DFT results

We ran DFT-r2SCAN on the (110) surface of LiAlZrO4 (Imma) and found that its ionization potential is 5.80 eV.
We ran DFT-r2SCAN on a (20-1)-oriented K2Dy4Cu4Se9 surface (C2/m) (remark: 4f levels left out) and found that its ionization potential is 3.14 eV.
We ran DFT-r2SCAN on a (10-11)-oriented BaMg2Sb2 surface (P-3m1) and found that its ionization potential is 3.90 eV.
When a (001)-oriented Rb2TaNiSe4 surface (C2/c) is calculated with r2SCAN+rVV10, the ionization potential is 3.88 eV.